First-principles data

- CaCd2P2 (space group P-3m1), at 6 GPa: PBEsol (remark: doubtful) average electron effective mass 0.17 mₑ